Computed values

Formula	Symmetry	Case	Method	Work function [eV]
SrIrIn2	Cmcm	(001) surface, 12.1 Å film	GGA-PBEsol	3.81
ScZrRuCo	F-43m	(110) surface, 8.9 Å film	r²SCAN	4.13
Ba3MgGe2	Ibam	(010) surface, 23.0 Å film	GGA-PBEsol	2.00
La2AsTe(110) slab	P4/mmm	12.5 Å slab	HSE06	2.79
CaY4Pt5	P4/mmm	(101) surface, 6.8 Å film	r²SCAN	3.59
CuIn	-	(10-10)-oriented film, ≈11-Å-thick layer	r²SCAN	4.43
Ru3Rh2CoAl6(001) slab	Immm	18.8 Å slab	HSE03	4.72
CrIrGa2	Fm-3m	(110) surface, 10.7 Å film	LDA	4.86
Sr2Ca(110) slab	I4/mmm	5.8 Å slab	HSE12	2.47
Ag7Al(100) slab	I4/mmm	6.1 Å slab	r²SCAN+SOC	4.28
Ti2NbRu3(110) slab	P4/mmm	8.7 Å slab	r²SCAN	4.54
Cu3Si (tricopper silicide)	Pm-3m	(311) surface, 9.7 Å slab	r²SCAN	4.61
ordered LaNiGe0.5Si0.5(11-20) slab	P-6m2	4.1 Å slab	GGA-PBEsol	3.76
MnB	Cmcm	(100) surface, 8.7 Å film	SOGGA	4.26
Ca3CuN2O(110) slab	P4/mmm	9.8 Å slab	r²SCAN	3.36
Ir4Ni5(110) slab	I4/mmm	11.0 Å slab	HSE03	5.20